Computed values

the gas-phase oxidative addition Rh(MeCp) + CH3OH → RhH(CH3O)(MeCp); ωB97X-D3(BJ); Hirshfeld stockholder charge of the first reactant's rhodium atom 0.23 e; d(O–H) of the reacting bond in the second reactant 0.96 angstrom; MBO(O–H) for the reacting bond in the second reactant 0.98; Hirshfeld charge on O in the second reactant -0.26 e